Computed values

Within PBEsol, Pb2ZrTiO6 in Pmm2 (-1.5% uniaxial strain along [100]) is found to have an energy relative to the unstrained cell of 1.433 meV/atom and a uniaxial stress, positive in tension of -2.190 GPa.

tetragonal CeLaSb₂Te₂ in No. 99 (-1.5% [100] uniaxial strain, lateral dimensions fixed) was studied in PET-OMat-S (machine-learned potential), where its energy relative to the unstrained cell equals 2.092 meV/atom and its uniaxial stress, positive in tension equals -1.498 GPa.